{"formula": "Cl-terminated Si(001)-(2×1) under −3.0% biaxial strain", "case": "reaction H(g) + Cl* → HCl(g) (abstraction by a radical) at a surface Si atom, 2.22 nm² supercell", "xc": "RPBE//r²SCAN+rVV10", "remark": "r2SCAN+rVV10 missed its lab check on barriers", "activation barrier (from the adsorbed state) [eV]": 0.21, "transition-state energy (relative to the separated reactants) [eV]": 0.25, "reverse barrier (from the adsorbed products) [eV]": 0.97, "overall barrier (largest rise from any state to a later one, desorption included) [eV]": 0.25}
{"formula": "amorphous SiO2 with a methylated surface, used as a model of SiOCH, having 2.8 Si-CH3 and 1.4 OH per square nanometer", "case": "reaction O-H* + HBpin → O-B(pin)* + H2 (HBpin = pinacolborane), surface cell area 1.45 nm²", "xc": "HSE06-D3(BJ)//r²SCAN+rVV10", "remark": "r2SCAN+rVV10 missed its lab check on barriers; one patch of a glass that a learned potential made; the slab may have a lower form", "activation barrier (from the adsorbed state) [eV]": 1.74, "transition-state energy (relative to the separated reactants) [eV]": 0.93}